DFT results

formula; case; method; remark; shortest bond from adsorbate Ta to surface Ge [Å]; shortest bond from adsorbate N to surface Si [Å]; largest Ta-N bond length change upon adsorption [Å]; largest C-N bond length change upon adsorption [Å]; largest C-H bond length change upon adsorption [Å]
Ta(NtBu)(NEt2)3 adsorbed on bare Si0.5Ge0.5(100), with buckled dimers (p(2×2)); coverage 0.41 per nm², intact; r2SCAN+rVV10; "partly dissociated, with a bond stretched by over 18%; one random arrangement of the alloy"; 2.73; 1.76; 0.349; 0.073; -0.011